First-principles data

Crystal & Space group & System & Theory & Change of the net moment by a vacancy [μB] \\
\hline
Cd$_2$MgTe$_3$ & Cc, monoclinic & neutral Mg vacancy defect & r2SCAN meta-GGA & 0.00 \\
Ti$_4$Ni$_{15}$O$_{24}$ & P$\bar{3}$m1, trigonal & neutral Ni vacancy defect & r2SCAN+U & 0.00 \\